Calculated properties

Compound, Symmetry, Case, Functional, Remark, Result
HfTiN, Cmmm, "(010)-oriented surface, 7.5 Å film", DFT (PBEsol), doubtful: it includes the strain energy of another functional's geometry, surface energy per unit area 2.97 J m⁻²
GaAlNP, P3m1, "point defect Pb_Ga (next to 4 N), 25% Pb", revPBE, "doubtful: the moment doesn't fit the electron count, so bands are partly filled on this k-mesh", calculated highest occupied to lowest unoccupied eigenvalue gap 0.000 eV